Computed values

r2SCAN run on Y₂B (R3̄m, No. 166) finished: enthalpy of formation = -0.03 eV atom⁻¹
HSE06 run on wurtzite magnesium telluride finished: computed smallest direct gap = 3.306 eV; vs experimental value: band gap 3.49 eV (β, wurtzite, direct)
r2SCAN run on CaScPt₂ (Amm2, No. 38) finished: crystal density = 9.648 g/cm3, average nearest-neighbor distance = 2.809 angstrom, avg. distance from Sc to its 7 NNs = 2.887 angstrom
PET-MAD-S 1.6 (machine-learned potential) run on ScPt2Ga (P63/mmc) (remark: without LO-TO splitting) finished: highest-frequency Γ mode without LO–TO splitting = 228 cm-1
QSGW run on In₂GaP₃ (P3m1, No. 156), biaxially strained by -0.75% in the (0001) plane finished: computed bandgap energy = 1.76 eV
r2SCAN run on ordered In₀.₈Al₀.₂P₀.₂As₀.₈ (Imm2, No. 44), +3% strain along [100], no Poisson relaxation (remark: without LO-TO splitting) finished: highest-frequency Γ mode without LO–TO splitting = 341 cm-1
HSE06 run on Pt (platinum) (R3̄m, No. 166) finished: density of states within about 0.2 eV of the Fermi energy = 1.102 states/eV per atom, mean magnitude of the group velocity on the Fermi surface = 5.821 10⁵ m/s
LDA run on ordered Sc₃Si₀.₅Ge₀.₅C (Fm3̄m, No. 225) finished: volume = 16.4 Å^3/atom
PET-OMat-S (machine-learned potential) run on Mn5Pt (Cmmm) finished: lowest optical phonon frequency at Γ (imaginary shown as negative) = 55.27 cm-1
PET-OMAD-S (machine-learned potential) run on ScAgS₂ (P3̄m1, No. 164) (remark: without LO-TO splitting) finished: highest-frequency Γ mode without LO–TO splitting = 320 cm-1
r2SCAN run on Ga4SnSb2S (I-42m) finished: electron effective mass m* = 0.04 m0
r2SCAN run on V₂W (P3̄m1, No. 164) finished: ρλ perpendicular to the c-axis = 5.586 10⁻¹⁶ Ω m², product of resistivity and electron mean free path along the c direction = 6.110 10⁻¹⁶ Ω m²
MS-B86bl run on TiIr₂Ga (Fm3̄m, No. 225) finished: volume = 14.4 Å^3/atom
PBEsol run on Ba₆Bi₃IBr₂ (C2/m, No. 12), in the Sr₆Bi₃IBr₂ lattice finished: lowest optical phonon frequency at Γ (imaginary shown as negative) = 41.18 cm-1
HSE06 run on ordered Ba₀.₅Ca₀.₅As (P6̄m2, No. 187), uniaxial strain ε = +1% along [11̄00] finished: computed bandgap energy = 0.53 eV
r2SCAN run on La2Au4Zn3Cd (C222) finished: enthalpy of formation = -0.61 eV atom⁻¹